With optB88-vdW//rev-vdW-DF2, we obtain for CN adsorbed on Co/Si-terminated CoSi(100) (simulation cell of 1.17 nm² in the surface plane) (remark: not checked against measurements; the surface itself rearranges) a mean formation energy per adsorbate (8.5 per nm², against CH4(g), NH3(g) and H2(g)) of 2.52 eV. Calculations on SiCl* on Pt(111) (simulation cell of 1.29 nm² in the surface plane) with rev-vdW-DF2 (remark: the surface itself rearranges) yield a mean formation energy per adsorbate (4.7 per nm², against SiH4(g), HCl(g) and H2(g)) of -3.13 eV and a mean formation energy per adsorbate (7.8 per nm², against SiH4(g), HCl(g) and H2(g)) of -2.82 eV. With r²SCAN+rVV10//rev-vdW-DF2, we obtain for an adlayer of MoCp on Si-terminated Mo3Si(110) (simulation cell of 2.03 nm² in the surface plane) (remark: not checked against measurements; a forced packing, past saturation) a mean formation energy per adsorbate (4.4 per nm², against Mo(s), CH4(g) and H2(g)) of 5.93 eV and a mean formation energy per adsorbate (5.9 per nm², against Mo(s), CH4(g) and H2(g)) of 6.69 eV. Calculations on an adlayer of atomic C on Ni/Si-terminated NiSi(111) (1.16 nm² cell) with optB88-vdW//rev-vdW-DF2 (remark: not checked against measurements; the surface itself rearranges) yield a mean formation energy per adsorbate (6.9 per nm², against CH4(g) and H2(g)) of 2.01 eV, a mean formation energy per adsorbate (8.6 per nm², against CH4(g) and H2(g)) of 2.06 eV, a mean formation energy per adsorbate (9.5 per nm², against CH4(g) and H2(g)) of 2.14 eV and a mean formation energy per adsorbate (10.4 per nm², against CH4(g) and H2(g)) of 2.20 eV. Calculations on SiH₃* on Co(0001) (simulation cell of 0.85 nm² in the surface plane) with RPBE//rev-vdW-DF2 (remark: not checked against measurements) yield a mean formation energy per adsorbate (1.2 per nm², against SiH4(g) and H2(g)) of -0.95 eV and a mean formation energy per adsorbate (2.4 per nm², against SiH4(g) and H2(g)) of -0.78 eV. Calculations on an adlayer of NbCp on Si-terminated NbSi2(10-12) (simulation cell of 1.53 nm² in the surface plane) with RPBE//rev-vdW-DF2 (remark: not checked against measurements; the surface itself rearranges) yield a mean formation energy per adsorbate (2.0 per nm², against Nb(s), CH4(g) and H2(g)) of 4.74 eV, a mean formation energy per adsorbate (2.6 per nm², against Nb(s), CH4(g) and H2(g)) of 4.98 eV and a mean formation energy per adsorbate (4.6 per nm², against Nb(s), CH4(g) and H2(g)) of 6.38 eV. With optB88-vdW//rev-vdW-DF2, we obtain for a layer of atomic fluorine adsorbed on the silicon-terminated (10-11) face of hexagonal MoSi₂ (simulation cell of 1.07 nm² in the surface plane) (remark: not checked against measurements; the surface itself rearranges; at best metastable in rev-vdW-DF2; may be far too high, as forms that rebuild the surface were set aside) a mean formation energy per adsorbate (15.0 per nm², against F2(g)) of -4.01 eV, a mean formation energy per adsorbate (16.9 per nm², against F2(g)) of -3.96 eV and a mean formation energy per adsorbate (19.7 per nm², against F2(g)) of -3.87 eV. With rev-vdW-DF2, we obtain for an adsorbed layer of oxygen atoms on the N termination of epsilon-TaN(10-11) (simulation cell of 1.12 nm² in the surface plane) (remark: not checked against measurements; the surface itself rearranges; lies above a mixture of thinner and denser layers in rev-vdW-DF2; may be far too high, as forms that rebuild the surface were set aside) a mean formation energy per adsorbate (13.4 per nm², against O2(g)) of -3.25 eV. With rev-vdW-DF2, we obtain for an adlayer of NH2 on Al/Ni-terminated NiAl(110) (0.94 nm² cell) (remark: not checked against measurements; the surface itself rearranges; at best metastable in rev-vdW-DF2; may be far too high, as forms that rebuild the surface were set aside) a mean formation energy per adsorbate (13.8 per nm², against NH3(g) and H2(g)) of 0.07 eV. With rev-vdW-DF2, we obtain for an adlayer of atomic N on Ru(0001) (1.02 nm² cell) a mean formation energy per adsorbate (13.8 per nm², against N2(g)) of -0.03 eV and a mean formation energy per adsorbate (15.7 per nm², against N2(g)) of 0.21 eV. With rev-vdW-DF2, we obtain for an adlayer of iPr-amd on Ni-terminated δ-Ni2Si(100) (axes b < a < c) (1.57 nm² cell, iPr-amd: N,N'-diisopropylacetamidinate) (remark: not checked against measurements; a forced packing, past saturation) a mean formation energy per adsorbate (2.5 per nm², against CH4(g), NH3(g) and H2(g)) of 6.40 eV. With optB88-vdW//rev-vdW-DF2, we obtain for a layer of C adatoms on the Si-terminated TiSi(210) surface (b < c < a setting) (simulation cell of 0.97 nm² in the surface plane) (remark: not checked against measurements; the surface itself rearranges) a mean formation energy per adsorbate (4.1 per nm², against CH4(g) and H2(g)) of 1.88 eV, a mean formation energy per adsorbate (6.2 per nm², against CH4(g) and H2(g)) of 1.92 eV and a mean formation energy per adsorbate (8.2 per nm², against CH4(g) and H2(g)) of 1.95 eV.